formula, space group, system, theory, cell volume per atom [Å³ per atom]
TiPSe, "Immm, no. 71", -, optPBE-vdW, 17.1
Ru2Co2PtNi, "P4/mmm, no. 123", -, PET-OMat-S (machine-learned potential), 12.8
ordered Cd0.6Zn0.4Se0.8Te0.2, "Cm, no. 8", at 4 GPa, Stillinger-Weber (force field), 25.1
HfTeSe, C2/m, -, rVV10, 28.8
LuInW2O8, "P-3m1, no. 164", -, HSE06, 19.7
BaMg3Te4, "P6_3/mmc, no. 194", -, PBEsol, 29.1
SnHgSe2, Pmmn, -, optPBE-vdW, 29.7
ordered Sc0.2Ga0.8N, "I-4m2, no. 119", -, PBEsol, 11.9
ordered GaP0.5As0.25Sb0.25, "P-4m2, no. 115", -, GFN1-xTB (tight binding), 24.3
ordered AlTeCl0.5Br0.5, "Cm, no. 8", -, r²SCAN+D3(BJ), 32.2
Cd2Al2O5, "R3m, no. 160", -, HSE06, 11.7
HfIrCoIn, "Imm2, no. 44", -, PET-OMat-S (machine-learned potential), 16.5